formula & space group & system & functional & remark & κ$_{lat}$ at 300 K with the defects modeled as pure mass disorder [W/mK] \\
\hline
4H-SiC & P63mc & Bi on Si's site, 4H polytype, hexagonal (h) Si site, charge +1, no free-carrier scattering, 1e20 defects/cm³, averaged over directions & r2SCAN + T-matrix and Boltzmann transport & this method missed its lab check on dopants that give free carriers & 134 \\